lanthanum-doped wurtzite Al0.83Sc0.17N (16.7% of cation sites), stress-free, one quasi-random Al32Sc8La8N48 cell by DFT-r2SCAN → longitudinal wave velocity along the c axis at constant electric displacement 7.91 km/s
Ca-Ti co-doped wurtzite AlN with 8.33% Ca and 8.33% Ti on the cation sites, (0001) film at -2% biaxial strain, one quasi-random Al40Ca4Ti4N48 cell by r2SCAN+rVV10 (remark: not checked against measurements) → longitudinal wave velocity along the c axis at constant electric displacement 10.34 km/s
wurtzite Zn0.67Mg0.33O doped with Y (4.17% of cation sites), charge-compensated by cation vacancies (2.08% of cation sites), stress-free, one quasi-random Zn29Mg16Y2O48 cell by DFT-HSE06 (remark: not checked against measurements) → longitudinal wave velocity along the c axis at constant electric displacement 6.48 km/s
yttrium-doped wurtzite GaN (33.3% of cation sites), (0001) film at +1% biaxial strain, one quasi-random Ga32Y16N48 cell by DFT (LDA) (remark: not checked against measurements) → longitudinal wave velocity along the c axis at constant electric displacement 6.44 km/s